Calculated properties

Calculations on ordered Mg1.5Zn0.5Au [Cmmm, No. 65] with r2SCAN meta-GGA yield a formation enthalpy of -0.45 eV/atom. With DFT (PBEsol), we obtain for HfTa3C2N2 [P3m1] a formation enthalpy of -0.75 eV/atom. Calculations on barium trisulfide [C2/m, No. 12] with PBEsol+SOC (remark: doubtful: it includes the strain energy of another functional's geometry) yield a formation enthalpy of -1.01 eV/atom. With RPA@r2SCAN, we obtain for SiC3N4 [Pm, No. 6] a formation enthalpy of 0.35 eV/atom. With r2SCAN meta-GGA, we obtain for CaIrSn3 [I4mm] a formation enthalpy of -0.42 eV/atom. Calculations on Sr3Ba3P3I2Cl [Cm, No. 8] with r2SCAN meta-GGA yield a formation enthalpy of -1.80 eV/atom. With DFT (PBEsol), we obtain for CsY2RbS4 [P-6m2, No. 187] a formation enthalpy of -1.91 eV/atom. Calculations on TiSnO4 [I41md] with MACE-MPA-0+D3(BJ) (machine-learned potential) yield a formation enthalpy of -2.54 eV/atom. Calculations on GaAuTe2 [I-42d, No. 122] with r2SCAN meta-GGA yield a formation enthalpy of -0.27 eV/atom. With r2SCAN+D3(BJ), we obtain for Mg2ZnCdS4 [I-4] (remark: doubtful: it includes the strain energy of another functional's geometry) a formation enthalpy of -1.32 eV/atom. With DFT (PBEsol), we obtain for SiGe13 [I-4m2] a formation enthalpy of 0.00 eV/atom. With DFT (PBEsol), we obtain for W3TiTa2 [Cmmm, No. 65] a formation enthalpy of -0.04 eV/atom. Calculations on InPtAu2 [I4/mmm, No. 139] with HSE06 hybrid DFT (remark: doubtful: it includes the strain energy of another functional's geometry) yield a formation enthalpy of -0.26 eV/atom. Calculations on AlGa2ScN4 [I-4, No. 82] with r2SCAN meta-GGA yield a formation enthalpy of -1.13 eV/atom. With r2SCAN meta-GGA, we obtain for BiSn3Cd2Au4Sb2 [I-42m, No. 121] a formation enthalpy of -0.06 eV/atom. With HSE06 hybrid DFT, we obtain for Cd2MgBa3O6 [C2, No. 5] a formation enthalpy of -2.08 eV/atom.